Computed values

Calculations on B1 LuN with WC yield a density of states within about 0.2 eV of the Fermi energy of 0.043 states/eV per atom.
Calculations on RuIrSi4 (ruthenium iridium silicide) in P4/mmm, #123 (fixed RuCoSi4 cell) with DFT-r2SCAN yield a density of states within about 0.2 eV of the Fermi energy of 0.440 states/eV per atom.
Calculations on alpha-Ti with AM05 yield a density of states within about 0.2 eV of the Fermi energy of 1.057 states/eV per atom and an average v_F of 2.776 10⁵ m/s.
Calculations on CdTe (cadmium telluride) in P63/mmc, #194 with DFT-r2SCAN yield a density of states within about 0.2 eV of the Fermi energy of 0.159 states/eV per atom and an average v_F of 4.469 10⁵ m/s.
With DFT-r2SCAN, we obtain for Au4CuIn2Sn in Pmm2 (at 8 GPa) a density of states within about 0.2 eV of the Fermi energy of 0.321 states/eV per atom.
Calculations on simple cubic Bi in Pm-3m with DFT-PBEsol yield a density of states within about 0.2 eV of the Fermi energy of 0.579 states/eV per atom.
Calculations on VWSe2Te2 in P3m1, #156 with DFT (LDA) yield a density of states within about 0.2 eV of the Fermi energy of 0.367 states/eV per atom, a DOS spin polarization near E_F of -19.51 % and a largest local magnetic moment (spin contribution) of 0.605 μB.
Calculations on TiWCu4 in F-43m with DFT-PBE yield a density of states within about 0.2 eV of the Fermi energy of 1.166 states/eV per atom, a DOS spin polarization near E_F of -5.32 % and a largest local magnetic moment (spin contribution) of 0.650 μB.
With r²SCAN+rVV10, we obtain for ordered Pt2Sn1.5Si1.5 in P-6m2, #187 a density of states within about 0.2 eV of the Fermi energy of 0.310 states/eV per atom.
With DFT-r2SCAN, we obtain for FeLi3 intermetallic in Pm-3m, #221 a density of states within about 0.2 eV of the Fermi energy of 0.489 states/eV per atom, an average v_F of 4.467 10⁵ m/s, a DOS spin polarization near E_F of -39.87 % and a largest local magnetic moment (spin contribution) of 3.179 μB.
With DFT-PBE, we obtain for bcc Ru a density of states within about 0.2 eV of the Fermi energy of 2.010 states/eV per atom and an energy relative to hcp of 625.0 meV per atom.
With DFT-r2SCAN, we obtain for MnIrAl2 intermetallic in P4/mmm, #123 a density of states within about 0.2 eV of the Fermi energy of 0.475 states/eV per atom, an average v_F of 5.079 10⁵ m/s, a DOS spin polarization near E_F of -19.39 % and a largest local magnetic moment (spin contribution) of 2.812 μB.